Calculated properties

compound  case  functional  remark  length of the H–Ge bond at the defect center in a supercell of 64 lattice sites with single-k-point sampling [angstrom]
germanium  H$_\text{i}$, at the measured lattice, charge -1, C3v symmetry  DFT (PBEsol)  the cell may be too small  1.680